First-principles data

When cubic Ti-Ru-Ir-Al compound TiRuIrAl [F-43m, No. 216] is calculated with r²SCAN, the high-frequency relative permittivity is 31.1, the ionic part of the relative permittivity is 18.0, the n is 5.57, the optical anisotropy Δn is 0.000, the normal-incidence reflectance below the band gap is 0.484 and the electronic polarisability is 12.1 Å³ per formula unit.
We ran HSE06 + SOC on electron transport in rhombohedral CuGePS [R3m, No. 160] and found that its peak relaxation-time-normalized power factor at 300 K is 12 ×10¹⁰ W/(m K² s), its peak relaxation-time-normalized power factor at 600 K is 39 ×10¹⁰ W/(m K² s) and its peak relaxation-time-normalized power factor at 900 K is 82 ×10¹⁰ W/(m K² s).